Simulation summary

With TPSS, we obtain for a sheet of AlB3N4 (remark: doubtful: the cell and its end members may not have kept one structure) a ΔE_mix vs. isostructural 2D BN and 2D AlN of 264.6 meV per atom.